Si(100)-(2×1), with one Cl on each dimer atom, then modified (Cl replaced by F: 5.1 per nm²), recoil ejection of F from the surface, kick along the outward normal to the F atom, which has 1 F-Si bond to the surface and lies 0.42 Å below the highest atom, 1.18 nm² cell at 0 K by DFT (r2SCAN) (remark: Bader's method divides the host's own bonds unreliably) → mean Bader charge on the bonded Si neighbors before the kick 0.82 e